Simulation summary

compound; symmetry; case; functional; remark; result; experiment
orthorhombic AlGa₂Ca₅; No. 69; neutral Ca monovacancy (V(Ca)) (14-fold site), simulation box of 32 atoms; HISS; -; density of states within about 0.4 eV of the Fermi level 0.485 states/eV per atom; -
tetragonal Ga₂Pt₂Ca; No. 129; -; vdW-DF3-opt2; -; density of states within about 0.2 eV of the Fermi level 0.440 states/eV per atom; -
tetragonal TlCs₄Cl₅; No. 79; (110)-oriented surface, slab thickness = 15.1 Å; N12; doubtful: it includes the strain energy of another functional's geometry; surface energy 0.1 J/m2; -
Zr2NbRh; P4/mmm; Pd substituting for Rh, 1 in 8; r2SCAN meta-GGA; -; density of states within about 0.4 eV of the Fermi level 0.933 states/eV per atom; -
triclinic HgHI; No. 1; -; rev-vdW-DF2; -; volume 31 Å³/atom; -
monoclinic Al₆InYN₈; No. 6; neutral Al monovacancy (V(Al)) (site 2 of 6), simulation box of 32 atoms; SCAN; -; "net spin moment of the cell 3 μB; largest spin moment on one atom 0.539 μB"; -
tetragonal Zn₂Pd₉V; No. 123; neutral vanadium on the Zn site, simulation box of 48 atoms; r2SCAN meta-GGA; -; density of states within about 0.4 eV of the Fermi level 0.788 states/eV per atom; -
monoclinic Pt₄Rh₅CuRu₁₀; No. 6; close dopant pair; r2SCAN meta-GGA; -; shortest distance between the two Cu atoms 2.716 Å; -
orthorhombic ZnNi₄O₅; No. 71; (001)-oriented surface, slab thickness = 14.6 Å; r2SCAN meta-GGA; not the ground state; surface energy 2.0 J/m2; -
B11 AgTi; No. 129; -; r2SCAN meta-GGA; -; "lattice constant a 2.893 Å; lattice constant c 8.183 Å; density 7.550 g/cm³; mean distance to the nearest neighbour 2.838 Å; shortest distance between two atoms 2.783 Å"; a = 4.11 Å (tP4)
hexagonal Al₂Pd₄YLa; No. 187; -; SCAN; -; density of states within about 0.4 eV of the Fermi level 0.517 states/eV per atom; -
cubic In₂Hf₆S; No. 225; -; HSE06 hybrid DFT; -; "computed widest gap near the Fermi level 0.237 eV; computed gap between filled and empty levels 0.237 eV"; -